Computed values

We ran HSE06 hybrid DFT on Cr substituting for Li (site 1 of 2) in hexagonal LiO (space group P63/mmc) (1 in 36) and found that its theoretical energy of the lowest unoccupied state relative to the highest occupied state is 0.287 eV, its net spin magnetization integrated over the cell is 3 μB and its maximum local spin moment is 2.417 μB.

We ran HSE06+D3(BJ) on a tin-for-copper substitution in CuC2N3 (space group Cmcm) (1 in 6) and found that its theoretical energy of the lowest unoccupied state relative to the highest occupied state is 0.000 eV.

When SbTe (space group P-3m1) is calculated with HSE06+D3(BJ), the theoretical energy of the lowest unoccupied state relative to the highest occupied state is 0.096 eV.

When the neutral copper vacancy in LaCu4In (space group F-43m) (24-atom cell) is calculated with HSE06 hybrid DFT, the theoretical energy of the lowest unoccupied state relative to the highest occupied state is 0.000 eV.

When a hafnium-for-lanthanum substitution in Cs2LaLuS4 (space group P-3m1) (1 in 4) is calculated with HSE06 hybrid DFT, the theoretical energy of the lowest unoccupied state relative to the highest occupied state is 0.000 eV.

We ran HSE06 hybrid DFT on neutral aluminum on the arsenic site (site 2 of 4) in In5AlAs4Sb2 (space group P1) (24-atom cell) and found that its theoretical energy of the lowest unoccupied state relative to the highest occupied state is 0.000 eV.

When the neutral silicon vacancy (site 1 of 2) in SnSi2Ge3 (space group P-4m2) (24-atom cell) is calculated with HSE06 hybrid DFT, the theoretical energy of the lowest unoccupied state relative to the highest occupied state is 0.000 eV.

When a sulfur-for-oxygen substitution (next to 2 Ni) in Y2Ni2O7 (space group Fd-3m) (1 in 28) is calculated with DFT (PBEsol) (remark: doubtful: the moment doesn't fit the electron count, so bands are partly filled on this k-mesh), the theoretical energy of the lowest unoccupied state relative to the highest occupied state is 0.000 eV.

When the neutral nitrogen vacancy (site 2 of 3) in Ga2Al4N3P3 (space group Cm) (24-atom cell) is calculated with HSE06 hybrid DFT, the theoretical energy of the lowest unoccupied state relative to the highest occupied state is 0.000 eV.

When Pb3Sn3SSe5 (space group P3m1) is calculated with DFT (PBEsol), the theoretical energy of the lowest unoccupied state relative to the highest occupied state is 0.035 eV.

When a hydrogen-for-oxygen substitution (1-fold site) in macedonite (PbTiO3) (1 in 18) is calculated with OFR2, the theoretical energy of the lowest unoccupied state relative to the highest occupied state is 0.000 eV.

When F substituting for O (site 5 of 12) in RbHSeO4 (space group P1) (4.17% F) is calculated with DD-PBE0, the theoretical energy of the lowest unoccupied state relative to the highest occupied state is 5.087 eV, the net spin magnetization integrated over the cell is 1 μB and the maximum local spin moment is 0.237 μB.